| Formula | Symmetry | System | Method | Remark | Net spin moment of the cell [μB] | Largest spin moment on one atom [μB] |
|---|---|---|---|---|---|---|
| RbCl | R-3m, rhombohedral | Ba replacing Rb, 12.5% Ba-doped, under +1% (111) epitaxial strain | GGA-PBE | doubtful: the moment doesn't fit the electron count, so bands are partly filled on this k-mesh | 0.678 | 0.071 |
| KNa3I4 | Pm-3m | Te substituting for I (next to 6 Na), 1 in 16 | PBE+D3(BJ) | - | 1 | 0.308 |
| BiSbTe3 | - | Ti replacing Sb in a sheet, substituted fraction x = 1/4 | GGA-PBEsol | - | 0.999 | 0.615 |
| ordered Sn0.5Si0.5O2 | Cmmm, orthorhombic | Bi replacing Sn, +1% biaxial strain in the (001) plane ({001} in the parent tetragonal cell), 1/4 doping | B3LYP | doubtful | 0.000 | 0.000 |
| ordered Mg0.5Cd0.5F2 | Cmmm, orthorhombic | O replacing F (4-fold site), biaxial ε_∥ = +1.5% on (010) ≡ {110}_tet, 25% O | mBJ | - | 1 | 0.788 |
| ordered Ga0.5In0.5N | P3m1, trigonal | neutral N self-interstitial, calculated in a cell of 36 atoms | r²SCAN | - | 1.074 | 0.299 |
| tetragonal LaOCl | P4/nmm | As substituting for O, 1 in 8 | BLYP | - | 1 | 0.515 |
| ordered Mg0.5Zn0.5Se | R3m, rhombohedral | Ag replacing Zn, substituted fraction x = 1/7 | GGA-PBEsol | doubtful | 0.001 | 0.000 |
| GeSiN2O | Cc, monoclinic | Al replacing Ge, 25% Al-doped | LDA | doubtful: the moment doesn't fit the electron count, so bands are partly filled on this k-mesh | 0.740 | 0.136 |
| GaAl5As6 | P3m1, trigonal | neutral As vacancy defect (site 6 of 6), calculated in a cell of 36 atoms | GGA-PBEsol | doubtful | 0.250 | 0.016 |
| InGaSSe | - | Cd replacing In in a sheet, substituted fraction x = 1/9 | GGA-PBEsol | doubtful: the moment doesn't fit the electron count, so bands are partly filled on this k-mesh | 0.500 | 0.045 |
| Ge | P-3m1 | neutral Ge vacancy, 36-atom cell | LDA | - | 0.000 | 0.000 |
| HfCl4 | P-1, triclinic | neutral Cl vacancy defect (2-fold site), calculated in a cell of 30 atoms | r²SCAN+rVV10 | - | 1 | 0.306 |
| KCu3O2 | R-3m, rhombohedral | neutral Cu vacancy defect, calculated in a cell of 24 atoms | PBE+D3 | - | 0.969 | 0.119 |
| wurtzite H4NF | - | O replacing F, 12.5% O-doped | r²SCAN+rVV10 | - | 1 | 0.697 |
| zinc-blende MgSe | F-43m | Al substituting for Mg, 3.7% Al | GGA-PBEsol | doubtful: the moment doesn't fit the electron count, so bands are partly filled on this k-mesh | 0.744 | 0.041 |